1. In3AgAs2Te2 [P-4m2, no. 115]: HSE12 calculated direct band gap 0.704 eV
2. intermetallic TaNbMo2 [Pm, no. 6]: DFT (PBEsol) bulk modulus 237 GPa
3. ZrTi4VN6 [R3]: HISS near-Fermi-level density of states (DOS, window half-width ≈ 0.4 eV) 0.268 states/eV per atom
4. titanium copper arsenide Ti2CuAs4 [P-4m2, no. 115]: DFT-LDA volume 16.3 Å³/atom
5. calcium indium gallium oxide Ca6InGaO2 [Fm-3m, no. 225], under 2 GPa pressure: PBEsol+D3(BJ) calculated band gap 0.00 eV
6. B2NP [P-4m2, no. 115], +2% biaxial strain in (001), no Poisson relaxation: PET-OMat-S (machine-learned potential) ΔE vs. the undeformed cell 11.52 meV/atom, mean in-plane stress σ_∥ (positive = tensile) 10.12 GPa
7. rock-salt LaO [Fm-3m, no. 225], biaxially strained by +1.5% in the (001) plane: TM near-Fermi-level density of states (DOS, window half-width ≈ 0.2 eV) 0.508 states/eV per atom, average electron speed at the Fermi level 7.034 10⁵ m/s, ΔE vs. the undeformed cell 6.327 meV/atom, mean in-plane stress σ_∥ (positive = tensile) 4.061 GPa
8. TiSi3C4 [P-4m2, no. 115]: PET-MAD-S 1.6 (machine-learned potential) (remark: without LO-TO splitting) highest Γ-point phonon frequency 879 cm^-1
9. intermetallic LaCu2Ga3 [P6/mmm, no. 191]: hybrid DFT (HSE06) formation energy per atom -0.50 eV/atom
10. CuC2N3 [Cmcm, no. 63], biaxially strained by +2% in the (001) plane: rVV10 calculated band gap 2.16 eV
11. VTaHf2S4Se4 [C2/m, no. 12]: MS0 near-Fermi-level density of states (DOS, window half-width ≈ 0.4 eV) 0.272 states/eV per atom, spin polarization near the Fermi level 71.47 %, maximum atom-resolved spin moment 1.845 μB
12. ZnNaSeH [R-3m, no. 166]: DFT (PBEsol) hole effective mass (harmonic mean over directions) 0.577 mₑ, shear modulus (VRH average) 20.85 GPa, polycrystalline Young's modulus (Hill) 52.16 GPa, elastic tensor component C11 78.32 GPa, elastic tensor component C12 26.62 GPa
13. scandium niobium silicide Sc2NbSi2 [P4/mbm, no. 127]: DFT (r2SCAN) near-Fermi-level density of states (DOS, window half-width ≈ 0.2 eV) 0.719 states/eV per atom
14. Sc2BAlN4 [P3m1, no. 156]: DFT (r2SCAN) mass density 3.366 g/cm³, mean nearest-neighbour (NN) spacing 1.835 Å, length of lattice vector a 3.213 Å, c-axis lattice parameter 10.14 Å, mean distance d_avg of the 4 nearest atoms from the B site 1.804 Å
15. intermetallic HfTaIn4 [P4/mmm, no. 123], +2% biaxial strain in (001), no Poisson relaxation: DFT (r2SCAN) mean nearest-neighbour (NN) spacing 2.954 Å, smallest first-neighbour distance of tantalum 3.086 Å, maximum first-shell bond length around tantalum 3.106 Å
16. magnesium indium aluminum sulfide MgInAlS4 [I-4, no. 82]: DFT (PBEsol) formation energy per atom -1.01 eV/atom